Calculated properties

reaction 3 NiCp2(g) + 2 SiCl4(g) + 7 H2(g) → Ni3Si2(s) + 6 CpH(g) + 8 HCl(g); ωB97M(2) with measured sublimation enthalpies and rev-vdW-DF2's formation energy of the solid (remark: the same calculation in ωB97M-V missed its lab check); change in enthalpy on reaction, ΔH, at 298 K: 3.84 eV
amorphous InGaZnO4 of low density (5.53 g/cm³), In atom (with a share of the trapped electrons; neighbours O at 2.14, 2.21, 2.24 and 2.36 Å; nearest metal Ga at 2.80 Å; 1.82 Å from the defect) at an O vacancy (charge 0; the missing O was bonded to 1 In, 1 Ga and 1 Zn; nearest metals Ga at 1.6 Å, In at 1.8 Å, Zn at 1.9 Å, Zn at 3.1 Å and Zn at 3.1 Å); LAK ΔSCF on r2SCAN geometries (remark: not checked against measurements; a learned potential made the glass; includes a lasting rearrangement of the glass); In 3d chemical shift in binding energy, referenced to the average of all In sites in the defect-free film: -0.38 eV